Calculated properties

At the HSE06 hybrid DFT level, Y₃ZnAlIn (space group I4/mmm) shows a ΔE_f of -0.50 eV atom⁻¹.